Simulation summary

compound & space group & case & theory & remark & result \\
\hline
Ni$_6$ZnSb & #187 & (10$\bar{1}$0) facet & RPBE & - & RPBE molecular adsorption energy of CO -1.63 eV \\
CaAu$_6$ & #15 & - & r2SCAN & - & total magnetic moment per atom 0.00 μB per atom \\
RbNa$_2$SbSe$_4$ & #121 & (301) facet & r2SCAN & perhaps lowered by a distortion & surface formation energy 0.28 J/m² \\
Sr$_2$Ag(AsO$_4$)$_2$ & #12 & - & HSE06 & - & calculated band-gap energy 2.22 eV \\
Al$_2$SbAs & #115 & - & r2SCAN+rVV10 & - & calculated band-gap energy 1.04 eV \\
lanthanum triiodide & #63 & (041) facet & r2SCAN+rVV10 & - & surface formation energy 0.17 J/m² \\
NaAlTe$_2$ & #140 & - & r2SCAN+rVV10 & - & volumetric mass density 4.42 g/cc; energy relative to competing phases -5 meV/atom; atomisation energy per atom 3.28 eV atom⁻¹ \\
InSb3Se6 & P21/m & - & the study of doping limits (r2SCAN+rVV10, against HSE06's band edges) & - & E$_C$ − E$_F$ at the n-type doping limit 0.24 eV; p-type doping limit above the VBM -0.55 eV \\